DFT results

NiIn₅ in I4/mcm, #140, -0.75% biaxial strain in the (001) plane
functional: PBEsol
volume: 21.3 Å³/atom